DFT results

Q: What does LAK on r2SCAN geometries give for an In atom (bonded to 6 O; 2.74 Å from the defect) at interstitial H (charge +1; as a hydroxyl; nearest metals Ga at 2.4 Å, Zn at 2.6 Å, Ga at 2.6 Å, In at 2.7 Å and In at 2.7 Å) in amorphous InGaZnO4 (cooled at 270 K/ps) (remark: such values missed their lab check, which had only other elements; a learned potential made the glass)?
A: The C_Q (e²qQ/h) of ¹¹⁵In is -148 MHz.

Q: What does LAK give for InCa2 in Pnma, #62 (after r2SCAN structural relaxation, unit cell with b < a < c)?
A: The average Fermi velocity is 3.24 ×10⁵ m/s.

Q: What does LAK on r2SCAN geometries give for an O atom (bonded to 3 In; 3.83 Å from the defect) at interstitial H (charge -1; as a hydroxyl; nearest metals In at 2.6 Å, Zn at 2.6 Å, In at 2.6 Å, In at 2.6 Å and Zn at 2.7 Å) in amorphous In-Ga-Zn oxide (In:Ga:Zn = 2:1:1) (remark: such values missed their lab check; a learned potential made the glass; it may ionize in a larger cell; metals trap two of the electrons, and in HSE06 such forms are almost never as stable as charge +1)?
A: The ¹⁷O quadrupole coupling C_Q (eQV_zz/h) is 3.84 MHz.

Q: What does scalar-relativistic LDA give for the Mo + Xe system (two neutral atoms in free space) (energies in the center-of-mass system, classical scattering by the repulsive branch of the lowest state identified) (remark: not checked against measurements)?
A: The σMT(E = 100 eV) is 5.68 Å², the σMT(E = 300 eV) is 3.57 Å², the σMT(E = 1000 eV) is 1.94 Å² and the σMT(E = 3000 eV) is 1.05 Å².

Task: estimate the DFT-HSE06 result for O-site vacancy in amorphous quaternary In–Ga–Zn–O, In:Ga:Zn = 1:2:1 (4 sites averaged, 2 Ga and 1 Zn around the O site) (remark: a learned potential made the glass; not checked against measurements; the RPA puts such levels lower in energy).
Answer: (+2/0) CTL below the CBM 0.38 eV, energy separation EC − ET for the +2/0 transition, each charge state having made any downhill hop 0.07 eV and depth of the +2/0 charge-transition level below the conduction-band minimum, same site for both charge states 0.38 eV

Task: estimate the rev-vdW-DF2 result for fluorine interstitial in the subsurface region of Ru(0001) (1.7 × 10¹⁴ F atoms/cm², most stable position in the 2.15–4.3 Å depth range).
Answer: largest host-lattice atomic displacement u_max 0.61 Å and host-lattice distortion energy E_dist 3.18 eV

Q: What does rev-vdW-DF2 give for atomic S adsorbed on bare TiN(100) (coverage 0.86 per nm²) (remark: a bond of the surface opens)?
A: The d_min(S_ads-Ti_surf) is 2.15 Å.

Q: What does r2SCAN-D4/SMD//B3LYP-D4 give for aqueous Ge-Si scission with F⁻ as the etching species (GeH(GeH3)(SiH3)-SiH3 cluster for SiGe) (3 extra explicit H2O, [etchant] = 1 M, direct route, no adduct) (remark: this method missed its lab check)?
A: The G_rel of the reactant complex (RC) at 25 °C, with the infinitely separated reactants set to zero is 33.9 kJ/mol, the Gibbs energy of the first intermediate relative to the separated reactants (with the bond broken and a new group on the center, 25 °C) is 171.8 kJ/mol, the Gibbs free energy change at 25 °C from the separated reactants to the second intermediate, with the bond broken and a new group bonded to the central atom is 174.6 kJ/mol, the free energy of the third activated complex (H transfer) relative to the sum of the individual reactant free energies at 25 °C is 169.6 kJ/mol and the Gibbs free energy change from the separated reactants to the product complex at 25 °C is 68.5 kJ/mol.

Task: estimate the ωB97M-V//ωB97X-D3(BJ) result for the gas-phase dissociation MoOCl(OtBu) → MoOCl + OtBu (remark: not checked against measurements).
Answer: BDE(0 K) 4.24 eV

Q: What does LAK on r2SCAN geometries give for an In atom (with a share of the trapped electrons; neighbours O at 2.21, 2.24, 2.27, 2.37, 2.39 and 2.41 Å; nearest metal In at 2.86 Å; 3.55 Å from the defect) at an O vacancy holding one H (charge -1; as H on metal; the missing O was bonded to 2 In and 1 Zn; nearest metals In at 2.0 Å, Zn at 2.3 Å, In at 2.5 Å, Ga at 2.8 Å and Ga at 3.4 Å) in amorphous 3:2:1 indium-gallium-zinc oxide (remark: such values missed their lab check, which had only other elements; a learned potential made the glass; it may ionize in a larger cell; metals trap two of the electrons, and in HSE06 such forms are almost never as stable as charge +1; the sign means little, as η is near 1)?
A: The C_Q (e²qQ/h) of ¹¹⁵In is 149 MHz and the asymmetry parameter η of the electric field gradient tensor is 0.97.

Q: What does RPBE on r2SCAN geometries give for Al dissolved in NbN in P-6m2, #187 (element-rich limits at μi = μi(pure element) or where a vacancy formation energy reaches zero, other compounds neglected) (remark: not checked against measurements)?
A: The Nb-rich equilibrium activation enthalpy of interstitial diffusion, with its most stable site as the zero of energy is 7.83 eV and the N-rich equilibrium activation enthalpy of interstitial diffusion, with its most stable site as the zero of energy is 9.74 eV.

Task: estimate the r2SCAN-D4//ωB97X-D3(BJ) result for the gas-phase dissociative ionization e⁻ + Zn(OSiMe3)2 → Zn(OSiMe3) + OSiMe3⁺ (rearranged) + 2 e⁻ (remark: not checked against measurements).
Answer: Eth (thermochemical, 0 K) 10.39 eV